Simulation summary

[rev-vdW-DF2] reaction Ru(Me-amd)2(CO)2* → Ru(Me-amd)2(CO)* + CO* on Ru(10-15) precovered with 5.9 NH per nm², 1.69 nm² cell, Me-amd: N,N'-dimethylacetamidinate (remark: the layer rearranges into a higher form than its reference, and a lower one may exist; the search may have missed a lower arrangement of the layer): breaking Ru-C bond distance at the TS = 2.55 Å, TS imaginary mode frequency with a frozen slab (absolute value) = 205 1/cm, net charge on the adsorbate at the saddle point (Bader partitioning) = -1.16 e, ΔZPE‡ (forward) = 0.00 eV
[rev-vdW-DF2] the reaction Ru(C6H6)(chd)* → Ru(chd)* + C6H6* on Al-terminated RuAl(100) precovered with 4.3 C2H5 per nm², 1.61 nm² cell, chd: 1,3-cyclohexadiene (remark: the barrier may be too high, as the path starts above the reactants' lowest state; the saddle has no imaginary mode on a rigid slab): breaking Ru-C bond distance at the TS = 2.90 Å, net charge on the adsorbate at the saddle point (Bader partitioning) = -1.27 e, ΔZPE‡ (forward) = -0.08 eV